We ran HSE06 on r²SCAN geometries on N-doped Si3Ge (P-4m2, 1.5×10²¹ cm⁻³, 12.5% of Ge sites substituted) (ordered alloy, periodic array of neutral dopants, at the undoped r2SCAN lattice, site symmetry m, no spin-orbit coupling) (remark: not checked against measurements; another form is close in energy, and other methods may prefer it; the conduction band edge is ill-defined) and found that its shift ΔE of the lowest CBM-derived majority-spin level upon doping is -1.450 eV, its spectral weight carried by the lowest component of the split majority-spin conduction band edge is 16 %, its doping-induced shift of the second-lowest sublevel of the split conduction band edge (majority spin) is -0.789 eV, its spectral weight of the second-lowest level into which the conduction band edge splits (majority spin) is 8 %, its shift on doping of the third-lowest level into which the conduction band edge splits (majority spin) is 0.110 eV and its spectral weight of the third-lowest level into which the conduction band edge splits (majority spin) is 50 %. We ran harmonic transition-state theory on r²SCAN+rVV10//rev-vdW-DF2 on the reaction Co(CH3NC(CH3)NCH2)* → Co* + CH3NC(CH3)NCH2* on Al/Co-terminated CoAl(110) (remark: the same calculation in rev-vdW-DF2 missed its lab check on barriers; the energy of spin polarization is rev-vdW-DF2's; the program warned about an electronic state; may be too high, as its change with spin is borrowed; the slab's lower magnetic state isn't used) and found that its log10 k_fwd (s⁻¹) at 200 °C is 1.5, its log10 k_fwd (s⁻¹) at 300 °C is 3.5, its log10 k_fwd (s⁻¹) at 400 °C is 4.8 and its log₁₀(k_−1/s⁻¹), reverse step, per site with θ = 1 for each reacting adsorbate, T = 300 °C is 7.0. When monoclinic (P21/c) HfO2 with Y on 12.5% of cation sites and F on 6.25% of anion sites (fully relaxed, single Hf28Y4O60F4 SQS) is calculated with DFT-LDA (remark: not checked against measurements), the smallest pseudocubic lattice constant is 5.111 Å, the pseudocubic lattice parameter bpc, with apc ≤ bpc ≤ cpc is 5.161 Å and the longest pseudocubic lattice parameter is 5.260 Å. We ran LAK on r²SCAN geometries on an O atom (neighbours Ga at 1.87 Å (which has 3 O), Ga at 2.08 Å (6 O), In at 2.19 Å (5 O), In at 2.39 Å (6 O); 2.68 Å from the defect) at an O vacancy (charge +1; the missing O was bonded to 2 In and 1 Ga; nearest metals Ga at 1.8 Å, In at 2.2 Å, In at 2.6 Å, In at 3.2 Å and In at 3.4 Å) in amorphous In-Ga mixed oxide with a molar In-to-Ga ratio of 2:1 (remark: a learned potential made the glass; it may ionize in a larger cell; this form is never the stable one in HSE06) and found that its s-projected atomic spin population (PAW sphere) is 0.007 electrons and its p-projected spin density integrated over the atomic PAW sphere is 0.050 electrons. We ran r²SCAN on the Al(N) defect in tungsten mononitride in Pm-3m, #221 and found that its QTAIM atomic charge q(Al) is 2.27 e, its local magnetic moment on Al is 0.0 μ_B, its trace of the relaxation volume tensor is 6.1 Å³ and its closest Al-N contact is 1.96 Å. When gaseous Ta(SiCl3)Cl4 (name: tetrachloro(trichlorosilyl)tantalum) is calculated with ωB97X-D3(BJ), the ZPE correction is 0.327 eV. When an m-ZrO2 (010) slab in vacuum (P21/c, 6 cation layers) (adsorbate-free) is calculated with one-shot HSE06 on r²SCAN+rVV10 orbitals and geometries (remark: not checked against measurements; the k-mesh can miss a band edge), the ionization energy averaged over both surfaces is 8.91 eV, the average electron affinity (EA) of the top and bottom surfaces is 3.69 eV and the calculated bandgap (counting any surface states) is 5.22 eV. When an O atom (neighbours Ga at 1.86 Å (which has 3 O), Ga at 1.88 Å (4 O), In at 2.13 Å (5 O), In at 2.49 Å (5 O); 3.24 Å from the defect) at an O vacancy holding one H (charge 0; as H on metal; the missing O was bonded to 1 In and 3 Zn; nearest metals Zn at 1.9 Å, Zn at 2.2 Å, In at 2.2 Å, Zn at 2.4 Å and Zn at 3.2 Å) in amorphous In-Ga-Zn-O (In:Ga:Zn = 2:1:3) is calculated with HSE06 on r²SCAN geometries (remark: not checked against measurements; a learned potential made the glass; it may ionize in a larger cell; this form is never the stable one in HSE06), the ¹⁷O Fermi contact term is -80.6 MHz, the smallest-magnitude principal value of the ¹⁷O hyperfine tensor is -71.9 MHz, the principal ¹⁷O hyperfine coupling constant of intermediate magnitude is -72.3 MHz and the ¹⁷O hyperfine coupling Azz (largest-magnitude principal value) is -97.8 MHz.